## BaSrAlGa7 in #8
PBE+D3(BJ) results
remark: doubtful: it includes the strain energy of another functional's geometry
mixing enthalpy with respect to C2/m BaSrGa8 and C2/m BaSrAl8: -9.769 meV atom⁻¹